Calculated properties

Q: What does PBEsol+D3(BJ) give for In8Te2Se3S3 (space group P3m1)?
A: The ΔE$_f$ is -0.42 eV per atom.

Q: What does HSE06@PBE give for SrCd2As2 (space group P-3m1) (+2.4% biaxial strain in the (0001) plane, other dimensions held)?
A: The computed band-gap energy is 0.64 eV.